Simulation summary

1. ordered In₀.₂₅Al₀.₇₅As (space group P4̄3m), substitutional Cr on the Al site (CrAl), an ordered alloy: r2SCAN with HSE06 band edges (remark: less sure for a partly filled d or f shell; a charge may not be stable; this method missed its lab check) transition level above valence band (-1/-2) 1.96 eV, transition level below conduction band (-1/-2) 0.19 eV
2. α-quartz SiO2 (space group P3221), S on O's site next to a vacancy of Si, in its lowest form at each charge: r2SCAN (remark: not checked against measurements) transition level above valence band (+2/0) 2.95 eV
3. diamond cubic Si (space group Fd3̄m), Pt-Si pair (Pt(Si)–Siᵢ), net spin 1 μB at charge +1 and 0 μB at charge 0: HISS (remark: it has rearranged away from the named sites; this method missed its lab check) transition level above valence band (+1/0) 0.16 eV, transition level below conduction band (+1/0) 1.26 eV
4. cristobalite-like GeSe₂ (space group I4̄2d), Ta in an interstitial position (Taᵢ): r2SCAN+rVV10 with HSE06 band edges (remark: a lower state may be missing; spin-orbit coupling matters here, and is left out; less sure for a partly filled d or f shell) transition level above valence band (0/-2) 1.70 eV, transition level below conduction band (0/-2) 0.68 eV
5. alpha-Al₂O₃, substitutional Ge on the Al site (GeAl), net spin 1 μB at charge 0 and 0 μB at charge -1: r2SCAN (remark: one charge is never the lowest (negative U); this method missed its lab check) transition level above valence band (0/-1) 4.52 eV, transition level below conduction band (0/-1) 2.63 eV
6. outer-sublayer N site substituted by C in suspended monolayer MoSi₂N₄: r2SCAN+rVV10 (remark: a shallow level, mostly set by the cell's size; depends on the cell's size; such values missed their lab check) transition level above valence band (0/-1) 0.39 eV, transition level below conduction band (0/-1) 1.51 eV, transition level relative to the vacuum level (0/-1) -5.08 eV
7. ordered Hf₀.₅Zr₀.₅O₂ (space group P1̄), substitutional Ba on the Hf site (BaHf), an ordered alloy: DD-RSH-CAM transition level above valence band (0/-2) 2.30 eV, transition level below conduction band (0/-2) 4.23 eV
8. anatase TiO₂ (space group I4₁/amd), Ti-site vacancy (VTi), net spin 2 μB at charge 0 and 1 μB at charge -1, in a metastable form at charge -1: r2SCAN (remark: one charge is never the lowest (negative U); this method missed its lab check) transition level above valence band (0/-1) 1.38 eV, transition level below conduction band (0/-1) 1.14 eV
9. zinc-blende GaP (space group F-43m), interstitial Au: DD-RSH-CAM (remark: a lower state may be missing; spin-orbit coupling matters here, and is left out; less sure for a partly filled d or f shell; this method missed its lab check) transition level above valence band (+1/-1) 1.61 eV, transition level below conduction band (+1/-1) 0.70 eV
10. ordered Ga₀.₈₇₅Al₀.₁₂₅As (space group F4̄3m), substitutional Cu on the Ga site (CuGa), an ordered alloy, on the 4a site with 4 As neighbours at a mean 2.46 Å: r2SCAN with HSE06 band edges (remark: spin-orbit coupling matters here, and is left out; less sure for a partly filled d or f shell; may be too deep; only probably shallow; this method missed its lab check) transition level above valence band (0/-1) 0.14 eV, transition level below conduction band (0/-1) 1.34 eV
11. β-SiC, B-C pair (BSi–CSi), in its lowest form at each charge: r2SCAN (remark: the pair may not be bound; not checked against measurements) transition level above valence band (0/-1) 0.61 eV, pressure coefficient of the transition level's height above the valence band (0/-1) -15 meV/GPa, pressure coefficient of the transition level's depth below the conduction band (0/-1) 12 meV/GPa
12. (NH₃)_Se in free-standing monolayer 2H-WSe₂: r2SCAN+rVV10 (remark: such values missed their lab check) transition level above valence band (+2/+1) 0.00 eV, transition level below conduction band (+2/+1) 1.70 eV, transition level relative to the vacuum level (+2/+1) -5.34 eV
13. beta-Ga₂O₃, S-vacancy pair (SO–VGa), on the Ga site with 4 O neighbours at a mean 1.84 Å and the O site with 4 Ga neighbours at a mean 2.01 Å, net spin 1 μB at charge +2 and 0 μB at charge +1, in a metastable form at charge +2 and +1: HISS (remark: it has rearranged away from the named sites; one charge is never the lowest (negative U); the same atoms are lower as another defect; this method missed its lab check) transition level above valence band (+2/+1) 2.29 eV, transition level below conduction band (+2/+1) 3.10 eV
14. zincblende GaSb (space group F4̄3m), substitutional Cu on the Ga site (CuGa), in its lowest form at each charge: HSE06 (remark: not checked against measurements) transition level above valence band (-1/-2) 0.18 eV, pressure coefficient of the transition level's height above the valence band (-1/-2) 7 meV/GPa, pressure coefficient of the transition level's depth below the conduction band (-1/-2) 146 meV/GPa
15. zircon-type HfSiO₄, La-P pair (LaHf–PSi), in its lowest form at each charge: r2SCAN (remark: one charge would lose its carrier to a band; not checked against measurements) transition level above valence band (+1/0) -0.11 eV, pressure coefficient of the transition level's height above the valence band (+1/0) 4 meV/GPa, pressure coefficient of the transition level's depth below the conduction band (+1/0) 20 meV/GPa
16. InAlP2 (space group P-4m2), interstitial Si: HSE06 (remark: a lower state may be missing; a charge may not be stable; this method missed its lab check) transition level above valence band (+3/+2) 0.27 eV, transition level below conduction band (+3/+2) 2.00 eV, transition level above valence band (0/-1) 2.08 eV, transition level below conduction band (0/-1) 0.19 eV, transition level above valence band (-1/-2) 2.11 eV, transition level below conduction band (-1/-2) 0.16 eV
17. InAl3P4 (space group P-43m), La on Al's site, an ordered alloy: r2SCAN with HSE06 band edges (remark: less sure for a partly filled d or f shell; the host's gap may be too narrow) transition level above valence band (+1/0) 0.22 eV, transition level below conduction band (+1/0) 2.18 eV
18. an adatom of Zr on free-standing monolayer ZrNCl (β): rev-vdW-DF2 (remark: depends on the cell's size; the same atoms are lower as another defect; its spin or shape changed in this method; such values missed their lab check) transition level above valence band (+2/+1) 0.92 eV, transition level below conduction band (+2/+1) 0.99 eV, transition level relative to the vacuum level (+2/+1) -5.96 eV
19. CdI2-type HfS₂, substitutional Si on the S site (SiS): DD-RSH-CAM (remark: a charge may not be stable) transition level above valence band (-1/-2) 1.81 eV, transition level below conduction band (-1/-2) 0.26 eV
20. ordered Ga₀.₂₅Al₀.₇₅P (space group P4̄3m), substitutional H on the P site (HP), an ordered alloy: G₀W₀@r2SCAN + r2SCAN relaxation energies (remark: not converged with the cell's size; not checked against measurements) transition level above valence band (+2/0) 1.17 eV
21. W substituting for Se in free-standing monolayer 2H-MoSe₂: r2SCAN+rVV10 (remark: such values missed their lab check) transition level above valence band (0/-1) 1.23 eV, transition level below conduction band (0/-1) 0.34 eV, transition level relative to the vacuum level (0/-1) -4.35 eV
22. monoclinic HfO2 (space group P21/c), Sc on Hf's site next to interstitial Cu, in its lowest form at each charge: r2SCAN (remark: not checked against measurements) transition level above valence band (+1/0) 2.09 eV, pressure coefficient of the transition level's height above the valence band (+1/0) -5 meV/GPa, pressure coefficient of the transition level's depth below the conduction band (+1/0) 10 meV/GPa
23. Si2N2O (space group Cmc21), N on O's site next to O on N's site, in its lowest form at each charge: DD-r2SCAN (remark: not checked against measurements) transition level above valence band (0/-2) 6.07 eV, pressure coefficient of the transition level's height above the valence band (0/-2) 8 meV/GPa, pressure coefficient of the transition level's depth below the conduction band (0/-2) 55 meV/GPa
24. Y₃Al₅O₁₂ garnet, substitutional vanadium on the Y site: HSE06 (remark: less sure for a partly filled d or f shell; the host's gap may be too narrow; this method missed its lab check) transition level above valence band (+2/+1) 0.75 eV, transition level below conduction band (+2/+1) 5.53 eV, transition level above valence band (+1/0) 1.82 eV, transition level below conduction band (+1/0) 4.46 eV, transition level above valence band (0/-1) 4.41 eV, transition level below conduction band (0/-1) 1.87 eV